| Formula | System | Functional | Remark | Binding energy of the aluminum 2p core level from the Fermi energy, calibrated using one experimental line [eV] |
|---|---|---|---|---|
| monoclinic-phase HfO2(001) capacitor with Ti3AlC(001) electrodes | Al atom (bonded to 7 Ti at 2.80 to 3.05 Å and 1 Hf at 3.36 Å; in the electrode's outer plane) in a stack | LAK ΔSCF on r²SCAN geometries | atoms' shifts narrowly missed their lab check; one small model of the interface; the stack's own moments are left out | 72.24 |